Calculations on L12 NiAu3 with PBEsol yield a ΔE_f of 0.08 eV/atom.
Calculations on tetragonal SrMg2ZnGa (I4mm, tetragonal) with HSE06 (remark: doubtful: it includes the strain energy of another functional's geometry) yield a ΔE_f of -0.24 eV/atom.
With r2SCAN, we obtain for tetragonal Cs4TlI5 (I4, tetragonal) a ΔE_f of -1.68 eV/atom.
Calculations on monoclinic Ba2MgB2S6 (C2/m, monoclinic) with PBEsol yield a ΔE_f of -1.30 eV/atom.
With mBEEF, we obtain for Ga3AlAsSb3 (P3m1) a ΔE_f of -0.24 eV/atom.
Calculations on monoclinic TaNbWSi6 (P2, monoclinic) with PET-MAD-S 1.6 (machine-learned potential) yield a ΔE_f of -0.40 eV/atom.
With PBEsol, we obtain for tetragonal Ti3WZn2 (P4/mmm, tetragonal) a ΔE_f of -0.17 eV/atom.
With r2SCAN, we obtain for cubic Au4Si (Im-3m, cubic) a ΔE_f of 0.00 eV/atom.